First-principles data

germanium grain-boundary diffusion along the CSL Σ5 (210)[001] symmetric tilt boundary in face-centred cubic aluminum / r2SCAN (remark: this method missed its lab check) / activation energy including any defect formation (along [001]): 0.70 eV / activation energy including any defect formation (along [1-20]): 1.00 eV / activation energy in the easiest direction minus the bulk's: -0.67 eV / activation energy in the easiest direction minus the bulk's, plus the segregation energy: -1.08 eV
selenium grain-boundary diffusion along the CSL Σ5 (210)[001] symmetric tilt boundary in face-centred cubic silver / RPBE (remark: the same calculation in r2SCAN missed its lab check; may depend on the cell's width) / activation energy including any defect formation (along [001]): 0.45 eV / activation energy including any defect formation (along [1-20]): 0.55 eV / activation energy in the easiest direction minus the bulk's: -0.52 eV / activation energy in the easiest direction minus the bulk's, plus the segregation energy: -0.91 eV
Ru self-diffusion along the Σ7 (0001) twist grain boundary in hcp Ru / r2SCAN (remark: this method missed its lab check) / activation energy including any defect formation (along [3-1-20]): 3.46 eV / activation energy including any defect formation (along [-15-40]): 3.46 eV / activation energy in the easiest direction minus the bulk's: -1.81 eV
Mn diffusion along the coincidence interface of Cu(111) with β-Si3N4(0001), matched at 9:1 surface cells, rotated by 0°, Si3N4 strained by -0.3% and -0.3% / r2SCAN (remark: this method missed its lab check; an idealized interface) / activation energy including any defect formation (along [-101]): 1.65 eV / activation energy including any defect formation (along [1-21]): 1.65 eV / activation energy in the easiest direction minus the bulk's: -0.24 eV / activation energy in the easiest direction minus the bulk's, plus the segregation energy: -0.66 eV
diffusion of carbon along the Σ5 (210)[001] symmetrical tilt grain boundary in body-centered cubic niobium / r2SCAN (remark: this method missed its lab check) / activation energy including any defect formation (along [001]): 1.44 eV / activation energy including any defect formation (along [1-20]): 2.04 eV / activation energy in the easiest direction minus the bulk's: 0.05 eV / activation energy in the easiest direction minus the bulk's, plus the segregation energy: -0.68 eV
Ti self-diffusion along the (11-21)[1-100] symmetric tilt grain boundary in hcp Ti / PBEsol (remark: the same calculation in r2SCAN missed its lab check) / activation energy including any defect formation (along [1-100]): 1.76 eV / activation energy including any defect formation (along [11-2-6]): 1.76 eV
N diffusion in bulk Rh / RPBE (remark: the same calculation in r2SCAN missed its lab check) / activation energy including any defect formation: 1.13 eV
Bi diffusion in bulk fcc Cu / PBEsol (remark: the same calculation in r2SCAN missed its lab check) / activation energy including any defect formation: 1.56 eV
diffusive transport of fluorine along the Σ3[1-10](111) symmetric tilt GB in molybdenum (bcc) / r2SCAN (remark: this method missed its lab check) / activation energy including any defect formation (along [1-10]): 0.81 eV / activation energy including any defect formation (along [11-2]): 0.81 eV / activation energy in the easiest direction minus the bulk's: 0.24 eV / activation energy in the easiest direction minus the bulk's, plus the segregation energy: -2.19 eV
Rh self-diffusion along the coincidence interface of Rh(111) with N-terminated wurtzite AlN(000-1), domain-matched at 4:3 surface unit cells, 30° twist, AlN carrying strains of -0.1% and -0.1% / RPBE (remark: the same calculation in r2SCAN missed its lab check; an idealized interface; may depend on the cell's width) / activation energy including any defect formation (along [-101]): 1.85 eV / activation energy including any defect formation (along [1-21]): 1.85 eV / activation energy in the easiest direction minus the bulk's: -1.58 eV
silver grain-boundary diffusion along the CSL Σ5 (310)[001] symmetric tilt boundary in face-centred cubic gold / RPBE (remark: the same calculation in r2SCAN missed its lab check) / activation energy including any defect formation (along [001]): 0.55 eV
W self-diffusion in bulk bcc W / r2SCAN (remark: this method missed its lab check) / activation energy including any defect formation: 5.49 eV
Re diffusion in bulk fcc Ir / PBEsol (remark: the same calculation in r2SCAN missed its lab check; not relaxed in its magnetic state) / activation energy including any defect formation: 5.46 eV
Mn atom migration along the coincidence-matched Cu(111)/TiN(111) heterointerface with Ti-terminated TiN, domain-matched at 4:3 surface unit cells, 30° twist, TiN carrying strains of -2.4% and -2.4% / RPBE (remark: the same calculation in r2SCAN missed its lab check; an idealized interface) / activation energy including any defect formation (along [-101]): 1.28 eV / activation energy including any defect formation (along [1-21]): 1.28 eV
O diffusion along the coincidence interface of Rh(111) with O-terminated α-quartz SiO2(0001), matched at 13:4 surface cells, rotated by 13.9°, SiO2 strained by -1.5% and -1.5% / PBEsol (remark: the same calculation in r2SCAN missed its lab check; an idealized interface) / activation energy including any defect formation (along [-101]): 1.93 eV / activation energy including any defect formation (along [1-21]): 1.93 eV / activation energy in the easiest direction minus the bulk's: 0.45 eV / activation energy in the easiest direction minus the bulk's, plus the segregation energy: -1.84 eV
C diffusion along the coincidence interface of Rh(111) with β-Si3N4(0001), domain-matched at 25:3 surface unit cells, 30° twist, Si3N4 carrying strains of 2% and 2% / PBEsol (remark: the same calculation in r2SCAN missed its lab check; an idealized interface) / activation energy including any defect formation (along [-101]): 1.69 eV / activation energy including any defect formation (along [1-21]): 1.69 eV / activation energy in the easiest direction minus the bulk's: -0.13 eV / activation energy in the easiest direction minus the bulk's, plus the segregation energy: -0.99 eV